Simulation summary

## Au6Ga2Sb (space group C2/m)
DFT (r2SCAN) results
principal component of the electric field gradient at the gallium site: -1.60 ×10²¹ V/m²
ηQ(Ga): 0.67
Ga NQCC (absolute value): 6.62 MHz
highest Ga NQR frequency: 3.55 MHz
principal component of the electric field gradient at the antimony site: -18.2 ×10²¹ V/m²
ηQ(Sb): 0.04

## Co2GaPr (space group P2/m)
DFT (r2SCAN) results
principal component of the electric field gradient at the gallium site: 3.95 ×10²¹ V/m²
ηQ(Ga): 0.80
Ga NQCC (absolute value): 16.3 MHz
highest Ga NQR frequency: 8.99 MHz

## K2MgSe4Zr (space group P2/m)
r2SCAN+rVV10 results
principal component of the electric field gradient at the magnesium site: 0.66 ×10²¹ V/m²
ηQ(Mg): 0.15
Mg NQCC (absolute value): 3.20 MHz
highest Mg NQR frequency: 0.955 MHz
principal component of the electric field gradient at the zirconium site: -4.86 ×10²¹ V/m²
ηQ(Zr): 0.01

## Ca2HfP4Y (space group P2/m)
DFT (r2SCAN) results
principal component of the electric field gradient at the yttrium site: 0.74 ×10²¹ V/m²
ηQ(Y): 0.51
principal component of the electric field gradient at the hafnium site: -4.57 ×10²¹ V/m²
ηQ(Hf): 0.21
Hf NQCC (absolute value): 372 MHz
highest Hf NQR frequency: 79.5 MHz

## CuSbSe4Zn2 (space group I-42m)
r2SCAN+rVV10 results
principal component of the electric field gradient at the selenium site: -8.26 ×10²¹ V/m²
ηQ(Se): 0.88

## Pd5CuAu6 (space group Immm)
DFT (r2SCAN) results
principal component of the electric field gradient at the copper site: 0.62 ×10²¹ V/m²
ηQ(Cu): 0.40
Cu NQCC (absolute value): 3.28 MHz
highest Cu NQR frequency: 1.68 MHz

## NiRh2Zn4 (space group I4/mmm)
DFT (r2SCAN) results
principal component of the electric field gradient at the zinc site: 8.05 ×10²¹ V/m²
ηQ(Zn): 0.36
Zn NQCC (absolute value): 23.8 MHz
highest Zn NQR frequency: 6.96 MHz

## Ge2IrPd (space group Pmc21)
DFT (r2SCAN) results
principal component of the electric field gradient at the palladium site: 5.05 ×10²¹ V/m²
ηQ(Pd): 0.11
Pd NQCC (absolute value): 80.6 MHz
highest Pd NQR frequency: 24.1 MHz

## AtFrO8S2 (space group C2/m)
DFT (r2SCAN) results
principal component of the electric field gradient at the francium site: -2.84 ×10²¹ V/m²
ηQ(Fr): 0.77
principal component of the electric field gradient at the sulfur site: -5.26 ×10²¹ V/m²
ηQ(S): 0.43
S NQCC (absolute value): 8.83 MHz
highest S NQR frequency: 4.55 MHz

## ScZrPt2Sn2 (space group R3m)
DFT (r2SCAN) results
principal component of the electric field gradient at the scandium site: -0.58 ×10²¹ V/m²
ηQ(Sc): 0.00
Sc NQCC (absolute value): 3.06 MHz
highest Sc NQR frequency: 0.656 MHz
principal component of the electric field gradient at the zirconium site: 0.89 ×10²¹ V/m²
ηQ(Zr): 0.00

## BaLa2O5Pd (space group P4/mbm)
DFT (r2SCAN) results
principal component of the electric field gradient at the barium site: -5.52 ×10²¹ V/m²
ηQ(Ba): 0.00
Ba NQCC (absolute value): 31.5 MHz
highest Ba NQR frequency: 15.8 MHz
principal component of the electric field gradient at the lanthanum site: 8.55 ×10²¹ V/m²
ηQ(La): 0.44

## La2Ni4Sn3Zn (space group P-4m2)
DFT (r2SCAN) results
principal component of the electric field gradient at the lanthanum site: -2.79 ×10²¹ V/m²
ηQ(La): 0.09
La NQCC (absolute value): 13.9 MHz
highest La NQR frequency: 2.97 MHz
principal component of the electric field gradient at the zinc site: 3.49 ×10²¹ V/m²
ηQ(Zn): 0.00

## Fe2Ga3 (space group P-3m1)
DFT (r2SCAN) results
principal component of the electric field gradient at the iron site: 0.60 ×10²¹ V/m²
ηQ(Fe): 0.00

## Au3FrP2Rb2 (space group R-3m)
r2SCAN+rVV10 results
principal component of the electric field gradient at the francium site: -20.1 ×10²¹ V/m²
ηQ(Fr): 0.00
principal component of the electric field gradient at the rubidium site: 0.70 ×10²¹ V/m²
ηQ(Rb): 0.00
Rb NQCC (absolute value): 2.27 MHz
highest Rb NQR frequency: 1.13 MHz

## Ni2TaTe3 (space group P21/m)
r2SCAN+rVV10 results
principal component of the electric field gradient at the tantalum site: -11.1 ×10²¹ V/m²
ηQ(Ta): 0.03
Ta NQCC (absolute value): 852 MHz
highest Ta NQR frequency: 182 MHz

## BBrEu2N2 (space group R-3m)
DFT (r2SCAN) results
principal component of the electric field gradient at the bromine site: 3.54 ×10²¹ V/m²
ηQ(Br): 0.00
Br NQCC (absolute value): 26.4 MHz
highest Br NQR frequency: 13.2 MHz

## AlGe2LaPd (space group I-4m2)
DFT (r2SCAN) results
principal component of the electric field gradient at the lanthanum site: 1.81 ×10²¹ V/m²
ηQ(La): 0.00
La NQCC (absolute value): 9.03 MHz
highest La NQR frequency: 1.93 MHz
principal component of the electric field gradient at the palladium site: -1.65 ×10²¹ V/m²
ηQ(Pd): 0.00

## AlAu3Ba4 (space group Pmm2)
DFT (r2SCAN) results
principal component of the electric field gradient at the aluminum site: 2.11 ×10²¹ V/m²
ηQ(Al): 0.83
Al NQCC (absolute value): 7.49 MHz
highest Al NQR frequency: 2.04 MHz

## pyrochlore Mn2O7Yb2
r2SCAN+U results
principal component of the electric field gradient at the manganese site: 2.86 ×10²¹ V/m²
ηQ(Mn): 0.00
Mn NQCC (absolute value): 22.8 MHz
highest Mn NQR frequency: 6.84 MHz

## AsBaBiNi (space group P4/nmm)
r2SCAN+rVV10 results
principal component of the electric field gradient at the arsenic site: 0.48 ×10²¹ V/m²
ηQ(As): 0.00
As NQCC (absolute value): 3.61 MHz
highest As NQR frequency: 1.81 MHz

## IrO6Sr2Ta (space group Fm-3m)
DFT (r2SCAN) results
principal component of the electric field gradient at the strontium site: 0.00 ×10²¹ V/m²
principal component of the electric field gradient at the iridium site: 0.00 ×10²¹ V/m²
principal component of the electric field gradient at the tantalum site: 0.00 ×10²¹ V/m²
principal component of the electric field gradient at the oxygen site: 7.26 ×10²¹ V/m²
ηQ(O): 0.00
O NQCC (absolute value): 4.49 MHz

## BaKPSe4 (space group Pnma)
r2SCAN+rVV10 results
principal component of the electric field gradient at the potassium site: 1.31 ×10²¹ V/m²
ηQ(K): 0.64
K NQCC (absolute value): 1.91 MHz
highest K NQR frequency: 1.02 MHz
principal component of the electric field gradient at the barium site: -5.97 ×10²¹ V/m²
ηQ(Ba): 0.42

## Pu2ClF4 (space group R-3m)
r2SCAN+U results
principal component of the electric field gradient at the chlorine site: 0.65 ×10²¹ V/m²
ηQ(Cl): 0.23
Cl NQCC (absolute value): 1.28 MHz
highest Cl NQR frequency: 0.646 MHz

## Ca5Ag2Bi5 (space group C2/m)
r2SCAN+rVV10 results
principal component of the electric field gradient at the silver site: 5.63 ×10²¹ V/m²
ηQ(Ag): 0.19

## Mn7PtN2 (space group P4/mmm)
DFT (r2SCAN) results
principal component of the electric field gradient at the nitrogen site: -1.02 ×10²¹ V/m²
ηQ(N): 0.00
N NQCC (absolute value): 0.504 MHz
highest N NQR frequency: 0.378 MHz

## Sc2Hf3Co2 (space group C2/m)
DFT (r2SCAN) results
principal component of the electric field gradient at the scandium site: 1.08 ×10²¹ V/m²
ηQ(Sc): 0.49
Sc NQCC (absolute value): 5.73 MHz
highest Sc NQR frequency: 1.20 MHz
principal component of the electric field gradient at the cobalt site: 5.06 ×10²¹ V/m²
ηQ(Co): 0.42

## Ba2AgAuBi2 (space group P-6m2)
r2SCAN+rVV10 results
principal component of the electric field gradient at the barium site: 0.06 ×10²¹ V/m²
ηQ(Ba): 0.00
Ba NQCC (absolute value): 0.359 MHz
highest Ba NQR frequency: 0.180 MHz
principal component of the electric field gradient at the silver site: 15.6 ×10²¹ V/m²
ηQ(Ag): 0.00

## MoPd3 (space group R-3m)
DFT (r2SCAN) results
principal component of the electric field gradient at the molybdenum site: 1.15 ×10²¹ V/m²
ηQ(Mo): 0.00
Mo NQCC (absolute value): 0.614 MHz
highest Mo NQR frequency: 0.184 MHz

## Ca2Sr (space group Cmcm)
DFT (r2SCAN) results
principal component of the electric field gradient at the strontium site: 1.36 ×10²¹ V/m²
ηQ(Sr): 0.85
Sr NQCC (absolute value): 10.0 MHz
highest Sr NQR frequency: 1.57 MHz

## Cl5FRb6 (space group C2/m)
r2SCAN+rVV10 results
principal component of the electric field gradient at the fluorine site: 0.083 ×10²¹ V/m²
ηQ(F): 0.16

## NpRb3S8Sc3 (space group R-3m)
r2SCAN+rVV10 results
principal component of the electric field gradient at the rubidium site: -7.44 ×10²¹ V/m²
ηQ(Rb): 0.65
Rb NQCC (absolute value): 24.0 MHz
highest Rb NQR frequency: 12.8 MHz
principal component of the electric field gradient at the scandium site: 0.46 ×10²¹ V/m²
ηQ(Sc): 0.93

## ScFeGe (space group P4/nmm)
DFT (r2SCAN) results
principal component of the electric field gradient at the scandium site: -0.23 ×10²¹ V/m²
ηQ(Sc): 0.00
Sc NQCC (absolute value): 1.20 MHz
highest Sc NQR frequency: 0.257 MHz
principal component of the electric field gradient at the iron site: 1.37 ×10²¹ V/m²
ηQ(Fe): 0.10